Task: estimate the r²SCAN result for Ni4YSi (Cmmm, #65).
Answer: plasma frequency 4.42 eV, rms Fermi velocity 4.16 ×10⁵ m/s, resistivity times mean free path 11.3 ×10⁻¹⁶ Ω m², lowest plasma frequency 3.85 eV, highest plasma frequency 5.05 eV and resistivity times mean free path along best axis 9.63 ×10⁻¹⁶ Ω m²

Q: What does r²SCAN+U shifted to the HSE06 gap give for FeMgBi2O6 (R3, #146)?
A: The calculated onset above band gap is 0.16 eV, the onset of direct absorption at 10 per μm is 1.34 eV, the direct absorption at 589 nm is 5.9 per μm and the efficiency of an ideal solar cell 0.5 μm thick by direct absorption is 27.5 %.

Q: What does r²SCAN give for Bi2WTi8 (C2/m, #12)?
A: The energy of formation is -0.05 eV per atom.

Task: estimate the r²SCAN shifted to the HSE06 gap result for GaCdPS (R3m, #160).
Answer: refractive index at 589 nm (across c) 3.00 and refractive index at 589 nm (along c) 2.89

Task: estimate the r²SCAN result for SnRh5Ca2B2 (P4/mbm, #127).
Answer: bulk modulus 164 GPa

Q: What does r²SCAN give for SnTiSb (Fddd, #70)?
A: The states at the Fermi level per eV per atom of its element (Ti 3d) is 0.89, the states at the Fermi level per eV per atom of its element (Sn 5s) is 0.013, the states at the Fermi level per eV per atom of its element (Sn 5p) is 0.30, the states at the Fermi level per eV per atom of its element (Sb 5s) is 0.013 and the states at the Fermi level per eV per atom of its element (Sb 5p) is 0.28.

Q: What does r²SCAN give for NbNiB (Cmcm)?
A: The resistivity times mean free path along worst axis is 30.7 ×10⁻¹⁶ Ω m².

Q: What does r²SCAN give for PuLi2N2 (P-3m1, #164)?
A: The net moment is 0.80 μB per atom.

Task: estimate the r²SCAN result for CaTa6Sn6 (P6/mmm).
Answer: colour CIELAB (L*) 75, colour CIELAB (a*) 2, colour CIELAB (b*) 3 and colour CIELAB (C*) 3

Q: What does r²SCAN give for TiZrCSe (P-6m2, #187)?
A: The energy of formation is -1.28 eV per atom.

Task: estimate the r²SCAN result for Fr2B2S5 (Cmcm, #63).
Answer: r2SCAN gap without the coupling 2.76 eV

Q: What does r²SCAN+rVV10 give for Ba2ZnNpS5 (Cmc21)?
A: The sizes of spin moments (with spin-orbit coupling, Np) is 2.75 μB.

Task: estimate the r²SCAN result for Cs2CeTe3O12 (R-3m).
Answer: electron density of states mass 1.7 m_e, effective density of conduction states at 300 K 5.7e+19 per cm³, distance to the next conduction band 0.16 eV, hole mass 2.3 m_e, hole density of states mass 6.2 m_e and effective density of valence states at 300 K 3.8e+20 per cm³

Task: estimate the r²SCAN+rVV10 result for SnMgAg2Te4 (I-4, #82).
Answer: mean Bader basin volume (Ag) 25.5 Å³, mean Bader basin volume (Mg) 7.7 Å³, mean Bader basin volume (Sn) 26.3 Å³ and mean Bader basin volume (Te) 44.8 Å³

Task: estimate the r²SCAN result for Co2DyGe2 (I4/mmm, #139).
Answer: resistivity times mean free path along worst axis 19.3 ×10⁻¹⁶ Ω m²

Task: estimate the r²SCAN result for AlRuSc2 (Fm-3m, #225).
Answer: energy of formation -0.56 eV per atom